Computed values

PBEsol predicts that tetragonal MgNiSc [I4mm] has a volume of 17.5 Å³/atom.
rVV10 predicts that trigonal Mo2S3Se3V [P3m1] has a bulk modulus of 46 GPa.